DFT results

r2SCAN meta-GGA run on As3NTi5 in P6_3/mcm, hexagonal finished: energy of formation = -1.21 eV per atom
r2SCAN meta-GGA run on K2Pu(BO3)2 in R-3m finished: energy above hull = 34 meV/atom, cohesive energy = 5.86 eV/atom, density = 4.74 g/cm³, formation energy with spin-orbit coupling = -2.748 eV/atom
r2SCAN+rVV10 shifted to the HSE06 gap run on C11H10CdN2O5 in P-1, triclinic finished: refractive index at long wavelengths = 1.76, electronic permittivity = 3.09, refractive index at 589 nm = 1.80, birefringence at long wavelengths = 0.351, birefringence at 589 nm = 0.391, Abbe number = 25
r2SCAN+rVV10 run on Br6Cs2InSc in R-3, rhombohedral finished: bulk over shear modulus = 5.30, longitudinal sound speed = 2.39 km/s, transverse sound speed = 0.93 km/s, mean sound speed = 1.05 km/s, Debye temperature = 94 K, minimum lattice thermal conductivity = 0.21 W/(m K)
r2SCAN meta-GGA run on BaMo6Se6 in P-6 finished: mean Bader charge (Ba) = 1.46 e, mean Bader charge (Mo) = 0.64 e, mean Bader charge (Se) = -0.89 e
r2SCAN meta-GGA run on Cr2LuSi2 in I4/mmm, tetragonal finished: volume = 16.2 Å³ per atom
r2SCAN+rVV10 run on InSe3Y in R3m, rhombohedral finished: electron mass (in the ab plane) = 0.21 m_e, electron mass (along c) = 0.22 m_e
r2SCAN meta-GGA run on FeRh2Ru in P4/mmm, tetragonal finished: shear modulus = 145 GPa, Young's modulus = 366 GPa, Poisson ratio = 0.26, density = 11.3 g/cm³, hydrostatic bulk modulus = 256 GPa, universal anisotropy index = 0.30